{"compound": "Mo₂AgEuO₈", "space_group": "I4̄", "method": "r2SCAN", "number of 4d electrons per silver atom in filled states": 9.8, "Ag 4d-band center vs. VBM (occupied states) [eV]": -0.91, "number of 5d electrons per europium atom in filled states": 1.0, "Eu 5d-band center vs. VBM (occupied states) [eV]": -3.93, "number of 4f electrons per europium atom in filled states": 6.2, "Eu 4f-band center vs. VBM (occupied states) [eV]": -1.17}
{"compound": "Pd₁₂V₃Nb", "space_group": "P4/mmm", "method": "r2SCAN", "number of 4d electrons per niobium atom in filled states": 4.0, "centre of gravity of the occupied Nb 4d states with respect to the Fermi energy [eV]": -3.57, "number of 3d electrons per vanadium atom in filled states": 3.6, "centre of gravity of the occupied V 3d states with respect to the Fermi energy [eV]": -1.92, "number of 4d electrons per palladium atom in filled states": 9.3, "centre of gravity of the occupied Pd 4d states with respect to the Fermi energy [eV]": -3.32}
{"compound": "Au₆Cu₅Pd", "space_group": "Immm", "method": "r2SCAN", "number of 4d electrons per palladium atom in filled states": 9.5, "centre of gravity of the occupied Pd 4d states with respect to the Fermi energy [eV]": -2.45, "number of 3d electrons per copper atom in filled states": 9.8, "centre of gravity of the occupied Cu 3d states with respect to the Fermi energy [eV]": -2.44, "number of 5d electrons per gold atom in filled states": 9.7, "centre of gravity of the occupied Au 5d states with respect to the Fermi energy [eV]": -4.73}
{"compound": "InZn₂TeO₆", "space_group": "C2/c", "method": "r2SCAN", "number of 5s electrons per tellurium atom in filled states": 1.2, "Te 5s-band center vs. VBM (occupied states) [eV]": -9.97, "number of 5p electrons per tellurium atom in filled states": 1.5, "Te 5p-band center vs. VBM (occupied states) [eV]": -7.12, "number of 2p electrons per oxygen atom in filled states": 5.0, "O 2p-band center vs. VBM (occupied states) [eV]": -4.67}
{"compound": "EuGeS₃", "space_group": "P1̄", "method": "r2SCAN+rVV10", "number of 3p electrons per sulfur atom in filled states": 4.6, "S 3p-band center vs. VBM (occupied states) [eV]": -4.24}
{"compound": "PdLaSr₂", "space_group": "Cmcm", "method": "r2SCAN", "number of 5d electrons per lanthanum atom in filled states": 2.5, "centre of gravity of the occupied La 5d states with respect to the Fermi energy [eV]": -1.28, "number of 4f electrons per lanthanum atom in filled states": 0.1, "centre of gravity of the occupied La 4f states with respect to the Fermi energy [eV]": -2.34, "number of 4d electrons per palladium atom in filled states": 9.4, "centre of gravity of the occupied Pd 4d states with respect to the Fermi energy [eV]": -3.34}
{"compound": "La3Rh4Bi2Sb2", "space_group": "P-3m1", "method": "r2SCAN", "number of 5d electrons per lanthanum atom in filled states": 2.1, "centre of gravity of the occupied La 5d states with respect to the Fermi energy [eV]": -2.33, "number of 4f electrons per lanthanum atom in filled states": 0.2, "centre of gravity of the occupied La 4f states with respect to the Fermi energy [eV]": -1.54, "number of 4d electrons per rhodium atom in filled states": 8.5, "centre of gravity of the occupied Rh 4d states with respect to the Fermi energy [eV]": -1.96}
{"compound": "SnPt₂BaAs", "space_group": "P2₁/m", "method": "r2SCAN", "number of 5p electrons per tin atom in filled states": 2.9, "centre of gravity of the occupied Sn 5p states with respect to the Fermi energy [eV]": -3.20, "number of 4s electrons per arsenic atom in filled states": 1.8, "centre of gravity of the occupied As 4s states with respect to the Fermi energy [eV]": -11.26, "number of 4p electrons per arsenic atom in filled states": 3.7, "centre of gravity of the occupied As 4p states with respect to the Fermi energy [eV]": -3.72}
{"compound": "C20H28N4NiO14", "space_group": "P-1", "method": "r2SCAN+rVV10", "number of 2p electrons per nitrogen atom in filled states": 3.8, "N 2p-band center vs. VBM (occupied states) [eV]": -6.30, "number of 1s electrons per hydrogen atom in filled states": 0.5, "H 1s-band center vs. VBM (occupied states) [eV]": -7.24, "number of 3d electrons per nickel atom in filled states": 8.2, "Ni 3d-band center vs. VBM (occupied states) [eV]": -1.04}
{"compound": "Au₃Y", "space_group": "Pm3̄n", "method": "r2SCAN", "number of 4d electrons per yttrium atom in filled states": 2.3, "centre of gravity of the occupied Y 4d states with respect to the Fermi energy [eV]": -3.33, "number of 5d electrons per gold atom in filled states": 9.6, "centre of gravity of the occupied Au 5d states with respect to the Fermi energy [eV]": -4.90}
{"compound": "Al₆AgLa₂Si₄", "space_group": "R3̄m", "method": "r2SCAN", "number of 5d electrons per lanthanum atom in filled states": 2.2, "centre of gravity of the occupied La 5d states with respect to the Fermi energy [eV]": -2.76, "number of 4f electrons per lanthanum atom in filled states": 0.2, "centre of gravity of the occupied La 4f states with respect to the Fermi energy [eV]": -2.00, "number of 4d electrons per silver atom in filled states": 9.6, "centre of gravity of the occupied Ag 4d states with respect to the Fermi energy [eV]": -6.88}
{"compound": "Ir3ZnGa2", "space_group": "P4/mmm", "method": "r2SCAN", "number of 4p electrons per gallium atom in filled states": 2.2, "centre of gravity of the occupied Ga 4p states with respect to the Fermi energy [eV]": -5.18}